Computed values

When Be ZIF with F at position 2 and H at 4 and 5 is calculated with PBE-D3, the bulk modulus B (isotropic strain) is 9.53 GPa, the static dielectric constant εs is 2.05 and the calculated density is 0.961 g/cm^3.